crystal, system, functional, remark, result
"In-Ga-Zn oxide (amorphous, 3:1:1 metal atomic ratio)", "O atom (bonded to 2 In, 1 Ga and 1 Zn at 1.85 to 2.64 Å), defect-free quenched configuration #7", HSE06 on r2SCAN geometries, such values missed their lab check; a learned potential made the glass, quadrupole coupling C_Q of ¹⁷O 3.88 MHz
amorphous In-Zn-O with In:Zn = 1:5, "O atom (bonded to 1 In and 3 Zn; 2.31 Å from the defect) at an O vacancy with one H 2.3 Å away (charge -1; as H on metal; the missing O was bonded to 1 In and 4 Zn; the metals nearest to the vacant site are Zn at 1.5 Å, Zn at 1.7 Å, Zn at 2.0 Å, Zn at 2.4 Å and In at 2.4 Å)", LAK on r2SCAN geometries, "such values missed their lab check; a learned potential made the glass; it may ionize in a larger cell; metals trap two of the electrons, and in HSE06 such forms are almost never as stable as charge +1", quadrupole coupling C_Q of ¹⁷O 2.28 MHz
amorphous In-Zn-O with In:Zn = 5:1, "O atom (bonded to 3 In and 1 Zn; 3.48 Å from the defect) at interstitial H (charge -1; as a hydroxyl; nearest metals Zn at 2.4 Å, Zn at 2.4 Å, Zn at 2.5 Å, In at 2.5 Å and In at 3.1 Å)", HSE06 on r2SCAN geometries, "such values missed their lab check; a learned potential made the glass; metals trap two of the electrons, and in HSE06 such forms are almost never as stable as charge +1; includes a lasting rearrangement of the glass", quadrupole coupling C_Q of ¹⁷O 2.51 MHz
amorphous In-Zn-O with In:Zn = 1:3, "O atom (bonded to 1 In and 3 Zn at 1.91 to 2.17 Å), defect-free quenched configuration #7", r2SCAN meta-GGA, such values missed their lab check; a learned potential made the glass, quadrupole coupling C_Q of ¹⁷O 1.94 MHz; field-gradient asymmetry η 0.56
amorphous In-Ga-Zn oxide (In:Ga:Zn = 1:4:1), "O atom (bonded to 2 In and 1 Ga at 1.86 to 2.16 Å), defect-free, quenched sample 7", HSE06 on r2SCAN geometries, such values missed their lab check; a learned potential made the glass, quadrupole coupling C_Q of ¹⁷O 5.79 MHz
amorphous Ga2O3 (a-Ga2O3), "O atom (bonded to 3 Ga at 1.90 to 2.04 Å), defect-free quenched configuration #8", HSE06 on r2SCAN geometries, such values missed their lab check; a learned potential made the glass, quadrupole coupling C_Q of ¹⁷O -4.26 MHz
"In-Ga-Zn oxide (amorphous, 1:3:2 metal atomic ratio)", "O atom (bonded to 2 Ga and 1 Zn; 3.59 Å from the defect) at an O vacancy (charge 0; the missing O was bonded to 1 Ga and 3 Zn; nearest metals Zn at 1.2 Å, Ga at 1.4 Å, Zn at 3.0 Å, Zn at 3.2 Å and Ga at 3.2 Å)", HSE06 on r2SCAN geometries, such values missed their lab check; a learned potential made the glass; includes a lasting rearrangement of the glass, quadrupole coupling C_Q of ¹⁷O 5.45 MHz
"In-Ga-Zn oxide (amorphous, 1:1:4 metal atomic ratio)", "O atom (bonded to 1 In and 2 Zn; to 2 In and 2 Zn without the defect; 2.76 Å from the defect) at interstitial H (charge +1; as a hydroxyl; nearest metals Zn at 2.4 Å, In at 2.5 Å, Zn at 2.5 Å, In at 2.6 Å and Zn at 2.7 Å)", r2SCAN meta-GGA, such values missed their lab check; a learned potential made the glass; includes a lasting rearrangement of the glass, quadrupole coupling C_Q of ¹⁷O 2.55 MHz; field-gradient asymmetry η 0.21
amorphous In-Ga-O with In:Ga = 1:5, "O atom (bonded to 2 In and 2 Ga at 1.83 to 2.36 Å), defect-free quenched configuration #3", HSE06 on r2SCAN geometries, such values missed their lab check; a learned potential made the glass, quadrupole coupling C_Q of ¹⁷O -3.79 MHz
amorphous In-Zn-O with In:Zn = 1:1, "O atom (bonded to 2 In and 2 Zn; 3.70 Å from the defect) at interstitial H (charge -1; as a hydroxyl; nearest metals Zn at 2.3 Å, In at 2.5 Å, Zn at 2.5 Å, Zn at 2.7 Å and In at 3.0 Å)", HSE06 on r2SCAN geometries, "such values missed their lab check; a learned potential made the glass; it may ionize in a larger cell; metals trap two of the electrons, and in HSE06 such forms are almost never as stable as charge +1; includes a lasting rearrangement of the glass", quadrupole coupling C_Q of ¹⁷O 2.54 MHz
amorphous In-Ga-O with In:Ga = 1:2, "O atom (bonded to 1 In and 2 Ga; 2.50 Å from the defect) at interstitial H (charge -1; as H on metal; nearest metals Ga at 1.6 Å, Ga at 2.2 Å, Ga at 2.6 Å, In at 2.8 Å and Ga at 3.1 Å)", LAK on r2SCAN geometries, such values missed their lab check; a learned potential made the glass; usually not the lowest form at this charge, quadrupole coupling C_Q of ¹⁷O 5.98 MHz
amorphous In-Ga-Zn oxide (In:Ga:Zn = 10:1:1), "O atom (bonded to 2 In and 1 Ga at 1.86 to 2.12 Å), defect-free, quenched sample 7", r2SCAN meta-GGA, such values missed their lab check; a learned potential made the glass, quadrupole coupling C_Q of ¹⁷O 6.05 MHz; field-gradient asymmetry η 0.36
amorphous Ga-Zn-O with Ga:Zn = 1:1, "O atom (bonded to 2 Ga and 1 Zn; 2.80 Å from the defect) at an O vacancy holding one H (charge -1; as H on metal; the missing O was bonded to 2 Ga and 1 Zn; nearest metals Ga at 1.9 Å, Zn at 2.1 Å, Ga at 2.6 Å, Zn at 3.0 Å and Zn at 3.1 Å)", HSE06 on r2SCAN geometries, such values missed their lab check; a learned potential made the glass; metals trap two of the electrons, quadrupole coupling C_Q of ¹⁷O 5.06 MHz
"In-Ga-Zn oxide (amorphous, 2:1:3 metal atomic ratio)", "O atom (bonded to 1 In, 1 Ga and 2 Zn; 3.23 Å from the defect) at an O vacancy (charge 0; the missing O was bonded to 3 In and 1 Zn; nearest metals In at 1.9 Å, Zn at 2.3 Å, In at 2.4 Å, In at 2.5 Å and Zn at 2.8 Å)", r2SCAN meta-GGA, "such values missed their lab check; a learned potential made the glass; it may ionize in a larger cell; the sign means little, as η is near 1", quadrupole coupling C_Q of ¹⁷O 2.79 MHz; field-gradient asymmetry η 0.90
amorphous In-Ga-O with In:Ga = 3:1, "O atom (bonded to 3 In; 2.91 Å from the defect) at an O vacancy holding one H (charge -1; as H on metal; the missing O was bonded to 3 In and 1 Ga; nearest metals Ga at 1.7 Å, In at 1.9 Å, In at 2.4 Å, In at 2.5 Å and In at 3.6 Å)", HSE06 on r2SCAN geometries, "such values missed their lab check; a learned potential made the glass; it may ionize in a larger cell; metals trap two of the electrons, and in HSE06 such forms are almost never as stable as charge +1", quadrupole coupling C_Q of ¹⁷O 4.13 MHz
"In-Ga-Zn oxide (amorphous, 3:2:1 metal atomic ratio)", "O atom (bonded to 2 In, 1 Ga and 1 Zn; 3.05 Å from the defect) at an O vacancy holding one H (charge +1; as H on metal; the missing O was bonded to 1 In and 2 Ga; nearest metals Ga at 1.7 Å, Ga at 2.1 Å, In at 2.5 Å, Ga at 3.0 Å and Zn at 3.6 Å)", HSE06 on r2SCAN geometries, "such values missed their lab check; a learned potential made the glass; the sign means little, as η is near 1", quadrupole coupling C_Q of ¹⁷O 2.16 MHz